Calculated properties

tetragonal Al2Cu2Pd2TiZr in #115, +0.75% [001] uniaxial strain | HSE06 | DOS near EF (about ±0.2 eV) 0.294 states/eV per atom
orthorhombic NiPtCoFe in #47, +1% [010] uniaxial strain | PBEsol | DOS near EF (about ±0.2 eV) 0.754 states/eV per atom | Fermi-surface average of vF 3.620 10⁵ m/s | degree of spin polarisation around EF -39.65 % | max. atomic spin moment ms 2.852 μ_B | strain energy 0.634 meV/atom | uniaxial tensile stress (negative in compression) 1.798 GPa
D019 MoCo3 | TPSS | DOS near EF (about ±0.2 eV) 0.681 states/eV per atom | degree of spin polarisation around EF -12.30 % | max. atomic spin moment ms 0.412 μ_B
tetragonal PdHf in #129, (110) plane strained biaxially by -1.5% | v2-sregTM | DOS near EF (about ±0.2 eV) 0.787 states/eV per atom | Fermi-surface average of vF 2.819 10⁵ m/s
tetragonal MoZr2Cd in #123 | r²SCAN | DOS near EF (about ±0.2 eV) 0.816 states/eV per atom
tetragonal Al2NiPt in #123 | PBEsol | DOS near EF (about ±0.2 eV) 0.384 states/eV per atom | Fermi-surface average of vF 7.528 10⁵ m/s | GH 46.46 GPa | isotropic Young's modulus in the Voigt–Reuss–Hill (VRH) scheme 128.7 GPa | relative energy vs. the Fm-3m polymorph 21.10 meV/atom | Poisson's ratio (Hill) 0.385
tetragonal CdPb3Se4 in #123, -4.5% [110] uniaxial strain | r²SCAN | DOS near EF (about ±0.2 eV) 0.019 states/eV per atom | strain energy 25.50 meV/atom | uniaxial tensile stress (negative in compression) -6.967 GPa
γ-molybdenum monocarbide in #187 | r²SCAN | DOS near EF (about ±0.2 eV) 0.197 states/eV per atom | Fermi-surface average of vF 5.815 10⁵ m/s | GH 249.5 GPa | isotropic Young's modulus in the Voigt–Reuss–Hill (VRH) scheme 609.0 GPa | elastic modulus C11 639.8 GPa | elastic modulus C12 226.2 GPa